Computed values

Task: estimate the HSE06 ΔSCF on r²SCAN geometries result for an In atom (neighbours O at 2.07, 2.15, 2.19, 2.29 and 2.32 Å; H at 1.86 Å; nearest metal In at 3.13 Å; 1.86 Å from the defect) at an O vacancy with one H 3.2 Å away (charge -1; as H on metal; the missing O was bonded to 4 In; the metals nearest to the vacant site are In at 1.8 Å, In at 1.8 Å, In at 2.4 Å, In at 3.8 Å and In at 3.8 Å) in non-crystalline In-Ga oxide of metal composition In:Ga = 3:1 (remark: not checked against measurements; a learned potential made the glass; metals trap two of the electrons, and in HSE06 such forms are almost never as stable as charge +1; without the cell's charged background, about 0.2 eV higher per unit of positive charge).
Answer: core-level In 3d binding-energy shift (relative to its element's mean in the defect-free film) -0.47 eV

Task: estimate the HSE06 (partly with r²SCAN force constants) + T-matrix and Boltzmann transport result for interstitial Cu in monoclinic HfO2 in P21/c (charge +1, no free-carrier scattering, 1e20 defects/cm³, axes a < b < c) (remark: the same calculation in r2SCAN missed its lab check on dopants that give free carriers; the defect's scattering is probably a little low; the host's anharmonic force constants fit less well than usual; rough, as an atom is too loosely held to be harmonic).
Answer: lattice thermal conductivity at 300 K (along a) 11.6 W/(m K), lattice thermal conductivity at 300 K (along b) 12.2 W/(m K) and lattice thermal conductivity at 300 K (perpendicular to a and b) 9.80 W/(m K)

Task: estimate the LAK on r²SCAN geometries result for a Ga atom (bonded to 4 O; 2.84 Å from the defect) at interstitial H (charge +1; as a hydroxyl; nearest metals Ga at 2.3 Å, Ga at 2.7 Å, In at 2.7 Å, Ga at 2.8 Å and Ga at 2.9 Å) in non-crystalline In-Ga oxide of metal composition In:Ga = 1:2 (remark: such values missed their lab check; a learned potential made the glass; includes a lasting rearrangement of the glass).
Answer: quadrupole coupling C_Q of ⁷¹Ga 23.0 MHz

Q: What does TASK on r²SCAN geometries give for S-doped GaP (F-43m, 7.7×10²⁰ cm⁻³, 3.12% of P sites substituted) (periodic array of neutral dopants, at the undoped r2SCAN lattice, no spin-orbit coupling) (remark: not checked against measurements)?
A: The shift of the valence band edge on doping (aligned at the host's cores) is -0.070 eV, the spectral weight kept by the valence band edge is 98 %, the share of the valence band edge on S is 1.3 %, the shift of the conduction band edge on doping (aligned at the host's cores) is -0.069 eV, the spectral weight kept by the conduction band edge is 90 % and the share of the conduction band edge on S is 3.5 %.

Q: What does rev-vdW-DF2 give for MoH2(EtCp)2 adsorbed on Mo(110) precovered with 9.1 O per nm² (1.75 nm² cell) (remark: an adsorbate's ring lies on the surface, and has nearly left its metal)?
A: The net Bader charge on the adsorbate is -1.07 e, the work function change on adsorption is -1.03 eV and the highest harmonic wavenumber of the adsorbate is 3144 cm-1.

Task: estimate the r²SCAN result for N on O's site next to N on O's site in HfZrO4 in Pc (an ordered alloy, in its lowest form at each charge) (remark: not checked against measurements).
Answer: relaxation volume (charge +1, Fermi level at the valence band top) 5.8 Å³ and relaxation volume (charge +1, Fermi level at the conduction band bottom) 7.9 Å³

Q: What does HSE06 on r²SCAN geometries give for rutile GeO2 (P42/mnm) doped with Nb on 6.25% of the Ge sites (2.2×10²¹ cm⁻³) (periodic array of neutral dopants, at the undoped r2SCAN lattice, no spin-orbit coupling) (remark: not checked against measurements)?
A: The calculated band gap of the undoped host is 3.719 eV.

Task: estimate the RPBE at r²SCAN's lattice result for Cl on Te's site next to In on Cd's site in zinc-blende CdTe in F-43m (charge 0, C3v symmetry, local vibrational mode: the only one, 2-fold degenerate) (remark: may lie within the host's longitudinal optical band).
Answer: harmonic wavenumber (64-site cell, one k-point) 160 cm-1